Task: estimate the DD-RSH-CAM result for interstitial Si in GaAl3P4 [P-43m] (an ordered alloy) (remark: the guest may have taken a host atom's site).
Answer: minimum Si–P interatomic distance in charge state +4 2.25 Å

Q: What does HSE06 give for the Si interstitial in Al3InP4 [P-43m] (an ordered alloy)?
A: The minimum Si–P interatomic distance in charge state +2 is 2.33 Å and the minimum Si–P interatomic distance in charge state -2 is 2.25 Å.